First-principles data

- Ta4N3 (No. 139), Ru replacing N, rocksalt superstructure with ordered vacancies, minimum over the inequivalent sites: r2SCAN (remark: not checked against measurements; the ideal crystal is unstable in this method) defect formation energy of dissolved Ru, chemical potentials set by bulk Ru and N2 7.81 eV
- Al(CH3)2 on Al/Ni-terminated NiAl(110) at an EtCp precoverage of 3.0 per nm², slab cell with a surface area of 1.64 nm²: rev-vdW-DF2 (remark: this method missed its lab check on clean surfaces; the clean surface's cell may differ in width) ΔE_ads relative to the clean surface (positive = weaker adsorption) 0.74 eV